Simulation summary

HSE06 ΔSCF on r2SCAN+rVV10 geometries run on amorphous Al2O3 bearing 7.2 fluorine atoms per square nanometer, C atom (bonded to 3 H and Si; one of 3 alike) of intact adsorbed SiMe3Cl, adsorbate coverage of 0.90 per nm² (remark: its lab check passed, but had no case like this; one small patch, and a learned potential made the glass; the surface is metastable, as it has a lower form) finished: C 1s XPS binding energy referred to the vacuum level of the surface before adsorption and calibrated to a single measured peak = 290.36 eV
PBEsol ΔSCF on r2SCAN+rVV10 geometries run on bare Ru(0001) surface, C atom (in C5H5; bonded to H and 2 C, and to Ru of the surface; one of 4 alike) of the adsorbed product of the step RuCp2 → Ru(C5H5)* + C5H5*, adsorbate coverage of 0.99 per nm² (remark: its lab check passed, but had no case like this; the product may have lower forms) finished: C 1s binding energy (referenced to the Fermi level, calibrated to one measured line) = 284.11 eV